Crystal, System, Method, Remark, Quadrupole coupling C_Q of ¹⁷O [MHz]
amorphous InGaZnO4 (cooled at 270 K/ps), "O atom (bonded to 2 In and 1 Zn at 1.90 to 2.13 Å), defect-free, quenched sample 4", r2SCAN with semicore states, such values missed their lab check; a learned potential made the glass, 4.21